{"compound": "Si: silicon with 1 B and 2 O added, and 2 Si removed, in charge state −1, structure ff365e", "method": "PBEsol", "ΔE vs. initial structure [eV]": -1.44}
{"compound": "HfO2: monoclinic HfO2 with 1 C and 4 H added, in charge state +2, structure 2e31cd", "method": "PBEsol", "ΔE vs. initial structure [eV]": -3.90}
{"compound": "Ge: germanium with 4 O and 1 Sn added, and 1 Ge removed, structure 5d3322", "method": "PBEsol", "ΔE vs. initial structure [eV]": -1.57}
{"compound": "SiC: 4H-SiC with 2 N added and 3 C removed, in charge state +2, structure e0cf82", "method": "PBEsol", "ΔE vs. initial structure [eV]": 0.00}
{"compound": "GaN: GaN with 1 O and 3 H added, and 1 Ga and 1 N removed, in charge state +1, structure 9ed59a", "method": "r²SCAN", "ΔE vs. initial structure [eV]": -3.36}
{"compound": "AlN: AlN with 1 Ge added, and 1 Al and 2 N removed, in charge state −1, structure 0a7899", "method": "PBEsol", "ΔE vs. initial structure [eV]": -1.69}
{"compound": "Al2O3: α-Al2O3 with 1 C, 1 N and 1 O added, and 2 Al removed, in charge state −1, structure b2dd98", "method": "PBEsol", "ΔE vs. initial structure [eV]": -0.94}
{"compound": "Ru: the Ru(0001) surface with 4 N added, structure 5a4850", "method": "PBEsol", "ΔE vs. initial structure [eV]": -2.79}